Q: What does ωB97M-V//ωB97X-D3(BJ) give for the gas-phase dissociative electron attachment e⁻ + Cu(allyl) → Cu⁻ + allyl (remark: not checked against measurements)?
A: The thermochemical threshold at 0 K is 0.70 eV.

Task: estimate the PBE0-D3(BJ)//ωB97X-D3(BJ) result for the AsOCl + O⁻ channel of DEA to gaseous AsO$_{2}$Cl (remark: not checked against measurements).
Answer: thermochemical threshold at 0 K 1.38 eV

Task: estimate the CCSD(T)//ωB97X-D3(BJ) result for the gas-phase ion-pair dissociation e⁻ + BCl$_{3}$ → BCl$_{2}$⁺ + Cl⁻ + e⁻ (remark: not checked against measurements).
Answer: thermochemical threshold at 0 K 8.86 eV

Q: What does PBE0-D3(BJ)//ωB97X-D3(BJ) give for dissociative electron capture by gaseous SiF$_{3}$(NCO) to give SiF$_{2}$(NCO)⁻ and atomic fluorine (remark: not checked against measurements)?
A: The thermochemical threshold at 0 K is 4.28 eV.

Q: What does PBE0-D3(BJ)//ωB97X-D3(BJ) give for the gas-phase dissociative ionization e⁻ + Ga(OMe)2 → Ga(OMe) + OCH3⁺ (rearranged) + 2 e⁻ (remark: not checked against measurements)?
A: The thermochemical threshold at 0 K is 8.81 eV.

Q: What does CCSD(T)//ωB97X-D3(BJ) give for the gas-phase dissociative ionization e⁻ + Hacnac → CH3NHC(CH2)CHC(O)CH3⁺ (rearranged) + H + 2 e⁻ (parent molecule: 4-methylamino-3-penten-2-one)?
A: The thermochemical threshold at 0 K is 10.82 eV.

Task: estimate the PBE0-D3(BJ)//ωB97X-D3(BJ) result for the gas-phase dissociative electron attachment e⁻ + SnMe3(OAc) → SnMe3 + OAc⁻ (remark: not checked against measurements).
Answer: thermochemical threshold at 0 K 0.91 eV

Q: What does PBE0-D3(BJ)//ωB97X-D3(BJ) give for the gas-phase ion-pair dissociation e⁻ + SnH$_{2}$Cl$_{2}$ → SnH$_{2}$Cl⁺ + Cl⁻ + e⁻ (remark: not checked against measurements)?
A: The thermochemical threshold at 0 K is 8.18 eV.

Task: estimate the ωB97M-V//ωB97X-D3(BJ) result for the gas-phase DEA pathway from PH$_{2}$(SH) to the fragment anion SH⁻ and its neutral counterpart PH$_{2}$ (remark: not checked against measurements).
Answer: thermochemical threshold at 0 K 0.58 eV

Q: What does ωB97M-V//ωB97X-D3(BJ) give for the gas-phase ion-pair formation e⁻ + CuCp(PH3) → CuCp⁻ + PH3⁺ + e⁻ (remark: not checked against measurements; a structure keeps a stray imaginary mode)?
A: The thermochemical threshold at 0 K is 10.78 eV.

Task: estimate the ωB97M-V//ωB97X-D3(BJ) result for the gas-phase dissociative electron attachment e⁻ + InHF → InH⁻ + F (remark: not checked against measurements).
Answer: thermochemical threshold at 0 K 3.32 eV

Q: What does PBE0-D3(BJ)//ωB97X-D3(BJ) give for the gas-phase electron-impact dissociative ionization Rh(CO)(NH$_{3}$) + e⁻ → CO⁺ + Rh(NH$_{3}$) + 2e⁻ (remark: not checked against measurements)?
A: The thermochemical threshold at 0 K is 16.75 eV.

Task: estimate the ωB97M-V//ωB97X-D3(BJ) result for the gas-phase dissociative electron attachment e⁻ + SnH2(vinyl) → SnH2 + C2H3⁻ (remark: not checked against measurements).
Answer: thermochemical threshold at 0 K 1.37 eV

Task: estimate the r2SCAN-D4//ωB97X-D3(BJ) result for the gas-phase dissociative ionization e⁻ + GaMe2(NiPr2) → GaMe(NiPr2) + CH3⁺ + 2 e⁻ (remark: not checked against measurements).
Answer: thermochemical threshold at 0 K 13.16 eV

Task: estimate the B2GP-PLYP-D3(BJ)//ωB97X-D3(BJ) result for the gas-phase dissociative electron attachment e⁻ + Ir(allyl)(CO) → Ir(allyl)⁻ + CO (remark: not checked against measurements).
Answer: thermochemical threshold at 0 K 1.98 eV

Task: estimate the r2SCAN-D4//ωB97X-D3(BJ) result for the gas-phase dissociative ionization e⁻ + SnH2(iPr) → SnH2 + iPr⁺ + 2 e⁻ (remark: not checked against measurements).
Answer: thermochemical threshold at 0 K 8.76 eV

Q: What does B2GP-PLYP-D3(BJ)//ωB97X-D3(BJ) give for the gas-phase dissociative electron attachment e⁻ + Si(allyl)(OMe)3 → Si(allyl)(OMe)2 + OCH3⁻ (remark: not checked against measurements)?
A: The thermochemical threshold at 0 K is 3.64 eV.

Task: estimate the ωB97M-V//ωB97X-D3(BJ) result for the reaction GeF(NH$_{2}$)$_{2}$(g) + e⁻ → GeF(NH$_{2}$)⁺(g) + NH$_{2}$⁻(g) + e⁻ (remark: not checked against measurements).
Answer: thermochemical threshold at 0 K 10.25 eV

Q: What does PBE0-D3(BJ)//ωB97X-D3(BJ) give for the gas-phase DEA channel CH$_{2}$FCH$_{2}$F + e⁻ → CH$_{2}$FCHF⁻ (as loosely bound fragments) + H (parent molecule: 1,2-difluoroethane) (remark: not checked against measurements)?
A: The thermochemical threshold at 0 K is 2.12 eV.

Task: estimate the r2SCAN-D4//ωB97X-D3(BJ) result for the gas-phase dissociative electron attachment e⁻ + MeSH → SMe⁻ + H (parent molecule: methanethiol) (remark: not checked against measurements).
Answer: thermochemical threshold at 0 K 1.85 eV

Task: estimate the B2GP-PLYP-D3(BJ)//ωB97X-D3(BJ) result for the gas-phase dissociative electron attachment e⁻ + SiCl3Br → SiCl2Br + Cl⁻ (remark: not checked against measurements).
Answer: thermochemical threshold at 0 K 1.02 eV

Q: What does r2SCAN-D4//ωB97X-D3(BJ) give for the gas-phase dissociative ionization e⁻ + MgBr(NH2) → MgBr⁺ + NH2 + 2 e⁻ (remark: not checked against measurements)?
A: The thermochemical threshold at 0 K is 10.99 eV.

Task: estimate the r2SCAN-D4//ωB97X-D3(BJ) result for the gas-phase dissociative ionization e⁻ + Se(OEt)2 → Se(OEt)⁺ + OEt + 2 e⁻ (remark: not checked against measurements; a structure keeps a stray imaginary mode).
Answer: thermochemical threshold at 0 K 10.66 eV

Task: estimate the r2SCAN-D4//ωB97X-D3(BJ) result for the gas-phase dissociative ionization e⁻ + BF3(NHMe2) → BF2(NHMe2) + F⁺ + 2 e⁻ (remark: not checked against measurements).
Answer: thermochemical threshold at 0 K 24.71 eV